DFT results

With r2SCAN molecular dynamics, we obtain for the recoil ejection of SiCl3 from the surface of Si(100)-(2×1), with one H on each dimer atom, then modified (added HCl: 5.1 per nm²) (kick along the outward normal to the group SiCl3 as a whole, which has 1 Si-Si bond to the surface and whose Si lies 1.07 Å below the highest atom, 1.18 nm² cell at 0 K, one trajectory after a recoil of 4.402 eV) an E_k of SiCl3 normal to the surface (t = 20.59 fs) of 3.76 eV, an E_k of SiCl3 normal to the surface (t = 44.79 fs) of 2.69 eV, an E_k of SiCl3 normal to the surface (t = 73.39 fs) of 1.63 eV, an E_k of SiCl3 normal to the surface (t = 112.99 fs) of 0.64 eV and an E_k of SiCl3 normal to the surface (t = 194.39 fs) of 0.14 eV.